Formula & Space group & Functional & Remark & Result \\
\hline
tetragonal CrHfNbO6 & P4_2nm, no. 102 & r2SCAN+U & - & electron DOS effective mass 1.4 m_0; conduction-band effective DOS at room temperature 4.4e+19 cm^-3; splitting between the lowest CB and the next like-spin CB 0.27 eV; effective mass of holes 6.8 m_0; hole density-of-states effective mass 9.9 m_0; effective density of states in the valence band at room temperature 7.8e+20 cm^-3 \\
monoclinic CsHgSiTe3 & C2/m, no. 12 & r2SCAN+rVV10 & - & EFG Vzz (Cs) 5.14 ×10²¹ V/m²; Cs quadrupolar asymmetry parameter ηQ 0.29; absolute value of eQV_zz/h at the cesium nucleus 0.426 MHz; highest ν_NQR(Cs) 0.091 MHz; EFG Vzz (Si) -2.85 ×10²¹ V/m²; Si quadrupolar asymmetry parameter ηQ 0.21 \\
trigonal CN2O2Tm2 & P-3m1, no. 164 & r²SCAN & - & elastic stiffness constant C11 210 GPa; elastic stiffness constant C12 104 GPa; elastic stiffness constant C13 96.8 GPa; elastic stiffness constant C33 276 GPa; elastic stiffness constant C44 9.5 GPa; elastic stiffness constant C14 -3.7 GPa \\
tetragonal Cu9GaZn2 & P4/mmm, no. 123 & r²SCAN & - & EFG Vzz (Zn) 0.30 ×10²¹ V/m²; Zn quadrupolar asymmetry parameter ηQ 0.00; absolute value of eQV_zz/h at the zinc nucleus 0.875 MHz; highest ν_NQR(Zn) 0.262 MHz \\
monoclinic Ba2F8W & C2/m, no. 12 & r2SCAN+U & - & saturation magnetisation μ_0M_s 0.12 T \\
orthorhombic B2Ni5O10Zr & Pmc2_1, no. 26 & HSE06 & - & maximum magnitude of the atomic-sphere moment μ(Ni) 1.69 μB; maximum magnitude of the atomic-sphere moment μ(O) 0.12 μB \\
LiSiBO4 & I-4 & r²SCAN & - & elastic stiffness constant C16 -3.6 GPa \\
monoclinic CIY & C2/m, no. 12 & r2SCAN+rVV10 & - & ε2 at 0.5 eV excluding the intraband (Drude) term 23; ε2 at 0.75 eV excluding the intraband (Drude) term 14; ε2 at 1 eV excluding the intraband (Drude) term 4.9; ε2 at 1.25 eV excluding the intraband (Drude) term 2.7; ε2 at 1.5 eV excluding the intraband (Drude) term 1.4; ε2 at 2 eV excluding the intraband (Drude) term 0.66 \\
rock-salt plutonium monoantimonide & - & r2SCAN+rVV10 & - & L* 67; a* (CIELAB colour) 2; b* (CIELAB color) 6; C* (CIELAB color) 6 \\
rhombohedral CaNa4P2 & R-3m, no. 166 & r²SCAN & - & electron effective mass 0.19 m_0 \\
orthorhombic GdO3Y & Pnma, no. 62 & r²SCAN & - & average Bader charge of Gd 2.12 e; average Bader charge of Y 2.20 e; average Bader charge of O -1.44 e \\
Ba2LaTeO6 & I4/m & r²SCAN & - & PDOS(EF) of barium 5d orbitals per eV per atom of Ba 0.017; PDOS(EF) of lanthanum 5d orbitals per eV per atom of La 0.16; PDOS(EF) of lanthanum 4f orbitals per eV per atom of La 0.11; PDOS(EF) of tellurium 5s orbitals per eV per atom of Te 0.72; PDOS(EF) of tellurium 5p orbitals per eV per atom of Te 0.008; PDOS(EF) of oxygen 2p orbitals per eV per atom of O 0.23 \\
orthorhombic Ga2Mg3Ru & Immm, no. 71 & r²SCAN & metallic, and in good metals electrons carry most of the heat & ratio of bulk to shear moduli (K/G) 1.95; longitudinal acoustic velocity 5.16 km/s; transverse sound velocity 2.85 km/s; average acoustic velocity 3.17 km/s; T_Debye 362 K; minimum phonon thermal conductivity 0.89 W/m-K \\
monoclinic CeNa3S6Sm2 & C2/m, no. 12 & r2SCAN shifted to the HSE06 gap & - & refractive index extrapolated to infinite wavelength 2.07; optical dielectric constant 4.27; optical constant n at 589 nm 2.13; long-wavelength birefringence 0.104; Δn(589 nm) 0.119; Vd 23 \\
YCo4Sb2 & P42/mnm & r²SCAN & - & density of states at the Fermi energy including spin-orbit interaction 0.46 per eV per atom \\
monoclinic C14H18CuIN4S2 & C2/c, no. 15 & HSE06 & - & theoretical direct gap Eg^dir 3.31 eV; theoretical band gap in the presence of spin-orbit coupling 3.22 eV; theoretical lowest direct bandgap including spin-orbit interaction 3.22 eV \\
Ra2CrTaO6 & Fm-3m & r2SCAN+U & - & volume 13.6 A^3/atom \\
Ti5Ru6As & Immm & r²SCAN & - & ε2 at 3 eV excluding the intraband (Drude) term 30; ε2 at 5 eV excluding the intraband (Drude) term 16 \\
orthorhombic Al3Sc4Sn & Pmm2, no. 25 & r²SCAN & - & ε2 at 0.5 eV excluding the intraband (Drude) term 55; ε2 at 0.75 eV excluding the intraband (Drude) term 31; ε2 at 1 eV excluding the intraband (Drude) term 20; ε2 at 1.25 eV excluding the intraband (Drude) term 18; ε2 at 1.5 eV excluding the intraband (Drude) term 17; ε2 at 2 eV excluding the intraband (Drude) term 14 \\
tetragonal LaPdPtSb2 & P4/nmm, no. 129 & r²SCAN & - & D_calc 9.87 g cm⁻³ \\
triclinic FeMg2O6W & P1, no. 1 & HSE06 & - & theoretical direct gap Eg^dir 2.31 eV; theoretical band gap in the presence of spin-orbit coupling 2.16 eV \\
K3SmTb2O6 & C2/m & HSE06 & 4f levels left out & theoretical energy band gap 5.39 eV \\
Zn3Al4 & P6/mmm & r²SCAN & - & number of 3d electrons per zinc atom in filled states 9.9; DOS-weighted average of E − EF over occupied Zn 3d states -8.34 eV; number of 3p electrons per aluminum atom in filled states 2.4; DOS-weighted average of E − EF over occupied Al 3p states -4.54 eV \\
KNa2BS3 & Pmmn & r2SCAN+rVV10 shifted to the HSE06 gap & - & threshold energy for direct absorption of 1 per micrometer 4.36 eV; theoretical energy difference ΔE (absorption onset minus band gap) 0.83 eV; threshold energy for direct absorption of 10 per micrometer 4.61 eV; direct contribution to the absorption coefficient at 589 nm 0.00 per μm; maximum theoretical PV efficiency for a 0.5-micrometer-thick absorber (direct absorption only) 0.0 % \\
trigonal AgCaCl6Mo & P-31c, no. 163 & r2SCAN+U+rVV10 & - & NN Mo–Cl separation 2.48 Å; NN Ca–Cl separation 2.71 Å; NN Ag–Cl separation 2.74 Å \\
rhombohedral ordered Hf0.75Zr0.25Al2 & R3m, no. 160 & r²SCAN & - & theoretical band gap in the presence of spin-orbit coupling 0.00 eV \\
monoclinic Bi2NdS6Tl3 & C2/m, no. 12 & HSE06 & 4f levels left out & theoretical energy band gap 1.56 eV \\
triclinic C12H9ClN2O & P-1, no. 2 & HSE06 & - & theoretical direct gap Eg^dir 3.59 eV; theoretical band gap in the presence of spin-orbit coupling 3.55 eV \\
monoclinic InO6RuSr2 & C2/m, no. 12 & HSE06 & - & theoretical direct gap Eg^dir 2.66 eV \\
orthorhombic Al4CoLa & Pmma, no. 51 & r²SCAN & - & ε2 at 0.5 eV excluding the intraband (Drude) term 20; ε2 at 0.75 eV excluding the intraband (Drude) term 22; ε2 at 1 eV excluding the intraband (Drude) term 29; ε2 at 1.25 eV excluding the intraband (Drude) term 42; ε2 at 1.5 eV excluding the intraband (Drude) term 41; ε2 at 2 eV excluding the intraband (Drude) term 27 \\
La6PdAu2C & P21/c & r²SCAN & - & maximum ρλ over the transport axes 38.6 ×10⁻¹⁶ Ω m² \\
orthorhombic Au8In2Zn & Immm, no. 71 & r²SCAN & - & NN Au–Zn separation 2.64 Å; minimum Au–Au interatomic distance 2.82 Å; NN Au–In separation 2.85 Å \\